First-principles data

## Na2Li2ZrO4 (space group C2/m)
r2SCAN meta-GGA results
volume: 12.0 Å³ per atom

## Y2NiSe (space group Cmcm)
r2SCAN meta-GGA results
interband ε2 (0.5 eV): 67
interband ε2 (0.75 eV): 25
interband ε2 (1 eV): 20
interband ε2 (1.25 eV): 22
interband ε2 (1.5 eV): 15
interband ε2 (2 eV): 10